Computed values

The removal of one surface atom as Co(g) on CoSi₂(111) with Si–Co–Si trilayer termination and 0.9 I atoms nm⁻² adsorbed on the initially clean surface (1.10 nm² supercell) was studied in RPBE//r2SCAN+rVV10 (remark: not checked against measurements; an upper bound), where its lowest removal energy found among the sites, with any ligands supplied by the surface equals 5.43 eV. The removal of one surface atom as NH3(g) on OH/H-terminated GaN(101̄0) (OH on every top Ga, H on every top N) with 2.0 HCl nm⁻² adsorbed (0.99 nm² supercell) was studied in HSE06//r2SCAN+rVV10 (remark: not checked against measurements; an upper bound), where its lowest removal energy found among the sites, with any ligands supplied by the surface equals 0.17 eV. The removal of one surface atom as SiO(g) on Si0.5Ge0.5(100)-(2×1), with one H on each dimer atom, after adsorbing 6.5 O per nm² (1.23 nm² cell) was studied in RPBE//r2SCAN+rVV10 (remark: not checked against measurements; a rebuilt layer, which a real surface needn't reach; an upper bound; one random arrangement of the alloy), where its lowest removal energy found among the sites, with any ligands supplied by the surface equals 3.90 eV. The removal of one surface atom as SrCl2(g) on rearranged form of hydroxylated tetragonal SrTiO3(001), SrO-ended, with OH that bridge two Sr and lattice OH, after replacing 5.0 OH per nm² by Cl (1.21 nm² cell) was studied in HSE06//r2SCAN+rVV10 (remark: not checked against measurements; a rebuilt layer, which a real surface needn't reach; an upper bound), where its lowest removal energy found among the sites, with any ligands supplied by the surface equals 3.18 eV. Within HSE06//r2SCAN+rVV10, the removal of one surface atom as SiBr(g) on 4H-SiC(0001) (top Si atoms each bonded to one H) after replacing 9.2 H/nm² with Br (0.98 nm² supercell) (remark: not checked against measurements; a rebuilt layer, which a real surface needn't reach; an upper bound; on the hexagonally stacked one of this polytype's two terraces) is found to have a lowest removal energy found among the sites, with any ligands supplied by the surface of 6.66 eV. Within HSE06//r2SCAN+rVV10, the removal of one surface atom as H2O(g) on pristine hexagonal-phase La₂O₃(0001) slab after HF adsorption at 11.6 per nm² (1.20 nm² supercell) (remark: not checked against measurements; a rebuilt layer, which a real surface needn't reach; an upper bound) is found to have a lowest removal energy found among the sites, with any ligands supplied by the surface of 0.80 eV. Within RPBE//r2SCAN+rVV10, the removal of one surface atom as AlCl3(g) on hydroxylated α-Al2O3(1-102), with 4.1 terminal OH and 4.1 bridging OH per nm², after adsorbing 3.3 HCl per nm² (1.22 nm² supercell) (remark: not checked against measurements; an upper bound; the starting surface has a lower form) is found to have a lowest removal energy found among the sites, with any ligands supplied by the surface of 3.75 eV. Within HSE06//r2SCAN+rVV10, the removal of one surface atom as GeBr4(g) on H-passivated Ge(110) (one H per top Ge atom) in which 6.6 H/nm² have been swapped for Br (1.36 nm² supercell) (remark: not checked against measurements; an upper bound) is found to have a lowest removal energy found among the sites, with any ligands supplied by the surface of 2.23 eV. The removal of one surface atom as SiCl4(g) on Si(110) with a full top-site H termination (one H per top Si atom) after adsorbing 3.2 HCl per nm² (1.25 nm² supercell) was studied in RPBE//r2SCAN+rVV10 (remark: not checked against measurements; a rebuilt layer, which a real surface needn't reach; an upper bound), where its lowest removal energy found among the sites, with any ligands supplied by the surface equals -0.11 eV. The removal of one surface atom as HfF4(g) on fluorinated monoclinic HfO2(001), with 7.6 bridging F per nm², after replacing 1.9 O per nm² by 2 F each (1.05 nm² cell) was studied in rev-vdW-DF2//r2SCAN+rVV10 (remark: not checked against measurements; a rebuilt layer, which a real surface needn't reach; an upper bound; the starting surface has a lower form), where its lowest removal energy found among the sites, with any ligands supplied by the surface equals 4.34 eV. The removal of one surface atom as CF4(g) on diamond(100)-(2×1), with one H on each dimer atom, after replacing 15.8 H per nm² by F (1.01 nm² supercell) was studied in r2SCAN+rVV10 (remark: not checked against measurements; an upper bound), where its lowest removal energy found among the sites, with any ligands supplied by the surface equals 7.11 eV. Within RPBE//r2SCAN+rVV10, the removal of one surface atom as PdCl2(g) on initially bare Pd(111), after adsorbing 3.8 Cl per nm² (0.79 nm² cell) (remark: not checked against measurements; an upper bound; its electronic state is in doubt; r2SCAN+rVV10's magnetism here may be an artefact) is found to have a lowest removal energy found among the sites, with any ligands supplied by the surface of 3.46 eV. Within r2SCAN+rVV10, the removal of one surface atom as SiCl4(g) on α-quartz SiO2(10-10) with 7.6 vicinal silanols per nm², after replacing 7.6 OH per nm² by Cl (1.31 nm² supercell) (remark: not checked against measurements; an upper bound) is found to have a lowest removal energy found among the sites, with any ligands supplied by the surface of 4.37 eV. The removal of one surface atom as TiCl4(g) on OH-covered anatase TiO₂(001) with 4.7 nm⁻² on-top OH, after one-for-one Cl-for-OH exchange of 4.7 OH nm⁻² (1.28 nm² supercell) was studied in HSE06//r2SCAN+rVV10 (remark: not checked against measurements; an upper bound), where its lowest removal energy found among the sites, with any ligands supplied by the surface equals 4.90 eV. Within r2SCAN+rVV10, the removal of one surface atom as AgO(g) on initially bare Ag(111), after adsorbing 4.6 O per nm² (0.86 nm² cell) (remark: not checked against measurements; a rebuilt layer, which a real surface needn't reach; an upper bound) is found to have a lowest removal energy found among the sites, with any ligands supplied by the surface of 4.58 eV. Within r2SCAN+rVV10, the removal of one surface atom as NH3(g) on AlN(0001) with 1.0 × 10¹⁴ HCl/cm² adsorbed on an initial termination of 75% Al–NH₂ and 25% Al–NH₃ (1.00 nm² supercell) (remark: not checked against measurements; a rebuilt layer, which a real surface needn't reach; an upper bound; the polar slab has an unscreened field) is found to have a lowest removal energy found among the sites, with any ligands supplied by the surface of 2.02 eV. Within rev-vdW-DF2//r2SCAN+rVV10, the removal of one surface atom as AlI(g) on initially clean Al(100) after adsorption of 12.6 I atoms per nm² (1.27 nm² supercell) (remark: not checked against measurements; a lower structure may exist; a rebuilt layer, which a real surface needn't reach; an upper bound; its electronic state is in doubt; may include the layer's own relaxation) is found to have a lowest removal energy found among the sites, with any ligands supplied by the surface of 0.92 eV. The removal of one surface atom as YBr3(g) on hydroxylated bixbyite Y₂O₃(111) surface bearing 3.1 bridging OH/nm², after 2.1 OH/nm² were substituted by Br (1.94 nm² supercell) was studied in HSE06//r2SCAN+rVV10 (remark: not checked against measurements; an upper bound), where its lowest removal energy found among the sites, with any ligands supplied by the surface equals 10.80 eV. The removal of one surface atom as AsCl3(g) on In₀.₅Ga₀.₅As(110) surface carrying 11.0 adsorbed chlorine atoms per nm², with no adsorbates beforehand (1.46 nm² supercell) was studied in r2SCAN+rVV10 (remark: not checked against measurements; a rebuilt layer, which a real surface needn't reach; an upper bound; the alloy is an ordered stand-in), where its lowest removal energy found among the sites, with any ligands supplied by the surface equals 2.39 eV. Within RPBE//r2SCAN+rVV10, the removal of one surface atom as NH3(g) on HCl-exposed β-Si₃N₄(0001) with 6.0 OH/nm² and 6.0 NH/nm², after 2.7 HCl/nm² had adsorbed (1.50 nm² supercell) (remark: not checked against measurements; a rebuilt layer, which a real surface needn't reach; an upper bound; the starting surface has a lower form) is found to have a lowest removal energy found among the sites, with any ligands supplied by the surface of 0.88 eV.